Simulation summary

the gas-phase reaction Rh(MeCp)(chd) + H2 → RhH(chd) + MeCpH (chd: 1,3-cyclohexadiene) was studied in r2SCAN-D4//PBE0-D3(BJ) (remark: not checked against measurements; the saddle lies below the separated products; oxidative addition wasn't searched), where its enthalpy of activation at 298 K (one step, relative to separated reactants) equals 150.6 kJ/mol.
Within PBE0-D3(BJ)//ωB97X-D3(BJ), the gas-phase oxidative addition Pt(CH3)2(cod) + HI → PtH(CH3)2(cod)I (cod: 1,5-cyclooctadiene) (remark: the same calculation in ωB97M-V missed its lab check on activation energies) is found to have an enthalpy of activation at 298 K (singlet pathway, from separated reactants) of 31.5 kJ/mol.
the gas-phase reaction SiH3(OMe) → SiH4 + HCHO was studied in ωB97M-V//PBE0-D3(BJ) (remark: not checked against measurements), where its single-step enthalpy barrier at 298 K equals 307.3 kJ/mol, its one-step Gibbs energy of the transition state relative to the reactants at 298 K and 1 bar equals 310 kJ/mol, its one-step Gibbs energy of the transition state relative to the reactants at 500 K and 1 bar equals 312 kJ/mol and its one-step Gibbs energy of the transition state relative to the reactants at 700 K and 1 bar equals 314 kJ/mol.
Within PBE0-D3(BJ), the gas-phase reaction Sn(NiPr2)4 → Sn(NHiPr)(NiPr2)3 + propene (remark: not checked against measurements) is found to have a single-step enthalpy barrier at 298 K of 251.3 kJ/mol and an entropy change from reactants to transition state at 298 K and 1 bar, one step of -3 J/(mol K).